First-principles data

Calculations on the (110) surface of Ba24Sr11CaO36 (Pmm2) with r2SCAN yield a surface formation energy of 0.44 J m-2. With r²SCAN+rVV10, we obtain for CaSnO2 (Pmmn) a density of 4.37 g/cm3, a decomposition energy ΔE_d (compound minus competing phases) of 219 meV per atom and a cohesive energy per atom of 5.08 eV atom⁻¹. With r2SCAN, we obtain for Nb36PtSi23 (Pmm2) a formation energy per atom of -0.70 eV atom⁻¹. Calculations on Ba7CaBi16O48 (P-31m) with r2SCAN yield a volume of 17.2 Å³/atom. With the study of doping limits (r²SCAN, against HSE06's band edges), we obtain for Zn3Al2S6 (C2) a p-type doping limit relative to the valence band maximum of 0.96 eV and an E_C − E_F at the n-type doping limit of 0.859 eV. With PBEsol, we obtain for Sc3ZrN4 (Cmmm) a density of 5.19 g/cm3, a decomposition energy ΔE_d (compound minus competing phases) of -1 meV per atom and a total DOS at the Fermi energy of 0.15 per eV per atom. Calculations on TiNb4C4(310) surface (I4/m) with PBEsol yield a WF of 3.85 eV. Calculations on AgSn2Se3 (C2/m) with r²SCAN+rVV10 yield a volume of 24.0 Å³/atom. With r²SCAN+rVV10, we obtain for the neutral selenium vacancy in Mg2HgZnSe4 (I-42m) a total magnetic moment change ΔM upon vacancy formation of 0.00 Bohr magnetons. Calculations on Pt15VSe16 (Fmm2) with r2SCAN yield a density of 10.13 g/cm3, a decomposition energy ΔE_d (compound minus competing phases) of 54 meV per atom and a cohesive energy per atom of 4.46 eV atom⁻¹. With r2SCAN, we obtain for Y36NbW5O72 (P-1) a density of 5.79 g/cm3, a decomposition energy ΔE_d (compound minus competing phases) of 6 meV per atom, a cohesive energy per atom of 7.13 eV atom⁻¹ and a total DOS at the Fermi energy of 0.20 per eV per atom. With HSE06, we obtain for SmCrO3 (Pnma) (remark: 4f levels left out) a theoretical lowest direct bandgap of 4.49 eV. Calculations on BiGeTe3 (P-31m) with r2SCAN yield a volume of 35.9 Å³/atom. Calculations on In2TeSe2 (I41md) with r2SCAN yield a density of 4.85 g/cm3, a decomposition energy ΔE_d (compound minus competing phases) of -7 meV per atom and a cohesive energy per atom of 3.04 eV atom⁻¹. With HSEsol, we obtain for LuIn3Al8Sb12 (P1) a formation energy per atom of -0.26 eV atom⁻¹. With r²SCAN, for its lowest face, we obtain for TiNb4In (Cmmm) an E_surf of 1.74 J m-2 and a Φ of 4.44 eV. Calculations on NiAs-type PdSb(11-20) surface with r²SCAN+rVV10 yield a surface formation energy of 1.02 J m-2. With r2SCAN, we obtain for Cu2MnTe3 (Pmmn) a density of 6.12 g/cm3, a decomposition energy ΔE_d (compound minus competing phases) of 28 meV per atom, a cohesive energy per atom of 3.21 eV atom⁻¹ and a total DOS at the Fermi energy of 0.38 per eV per atom. Calculations on Mg7MnMo16O32 (I-42m) with r²SCAN+U yield a site magnetic moment (max.) of 4.11 Bohr magnetons, a magnetisation μ_0M of 0.09 T and a lowest energy among non-FM spin configurations, referenced to FM of -206 meV per magnetic atom. Calculations on YZr4N5(010) surface (Immm) with r2SCAN yield a surface formation energy of 1.45 J m-2. Calculations on BeSiAsP (Cc) with r2SCAN yield a bulk modulus B of 92 GPa. With r²SCAN+rVV10, we obtain for Hf9Re4O3 (P63/mmc) a bulk modulus B of 204 GPa. Calculations on Sr2Mg(PO4)2 (P21/c) with r2SCAN yield a bulk modulus B of 79 GPa. With HSE06, we obtain for Na4MgF6 (R-3c) a theoretical band gap of 8.50 eV. Calculations on beta-LiErO2(121) surface with r2SCAN yield a surface formation energy of 1.04 J m-2. With r2SCAN, we obtain for Zr5RuSb2(310) surface (I4/mcm) a surface formation energy of 1.35 J m-2. Calculations on K2Ag2GeS4 (Fddd) with r²SCAN+rVV10 yield a formation energy per atom of -0.80 eV atom⁻¹. With r2SCAN, we obtain for HfWO4 (P2/c) a volume of 11.9 Å³/atom. Calculations on CuGa7Si8O28 (P1) with r2SCAN yield a density of 4.22 g/cm3, a decomposition energy ΔE_d (compound minus competing phases) of 55 meV per atom and a cohesive energy per atom of 5.66 eV atom⁻¹. With r2SCAN, we obtain for Fe6Ga2Al(10-10) surface (P-3m1) a WF of 4.50 eV. Calculations on Au2AlBO4 (I-4) with r2SCAN yield a total magnetic moment per atom of 0.00 μB/atom. With r²SCAN+rVV10, we obtain for shortite Na2Ca2(CO3)3(011) surface a surface formation energy of 0.68 J m-2.